Q: What does PBEsol+D3 give for Na2CaCd2Te4 in C2/m?
A: The reciprocal of the direction-averaged inverse hole effective mass is 0.436 m₀.

Q: What does rev-vdW-DF2 give for ScPt2Cu in I4/mmm?
A: The density of states within about 0.2 eV of the Fermi energy is 0.346 states/eV per atom and the ⟨v_F⟩ is 6.185 10⁵ m/s.